Simulation summary

## amorphous InGaZnO_x (In/Ga/Zn molar ratio 1/1/4), In atom (with a share of the trapped electrons; neighbours O at 2.14, 2.22, 2.23 and 2.26 Å; nearest metal Zn at 2.63 Å; 4.28 Å from the defect) at interstitial H (charge -1; as a hydroxyl; nearest metals Zn at 2.3 Å, Zn at 2.7 Å, Zn at 2.7 Å, Ga at 2.8 Å and In at 2.8 Å)
r2SCAN results
remark: such values missed their lab check, which had only other elements; a learned potential made the glass; metals trap two of the electrons, and in HSE06 such forms are almost never as stable as charge +1; includes a lasting rearrangement of the glass
indium-115 quadrupolar coupling C_Q: -259 MHz
η<sub>Q</sub>: 0.46

## reaction HI* → H* + I* on Al/Cu-terminated θ-CuAl2(101)
harmonic transition-state theory on r²SCAN+rVV10//rev-vdW-DF2 results
remark: the same calculation in rev-vdW-DF2 missed its lab check on barriers; the saddle is mainly another motion than the bond's breaking
log10 of the forward rate coefficient in s⁻¹ at 200 °C: 12.5
log10 of the forward rate coefficient in s⁻¹ at 300 °C: 12.6
log10 of the forward rate coefficient in s⁻¹ at 400 °C: 12.6
common logarithm of the rate constant of the back reaction in s⁻¹ per site, at 300 °C and unit coverages: -4.3
log10 of the reactive sticking probability at 300 °C: -0.1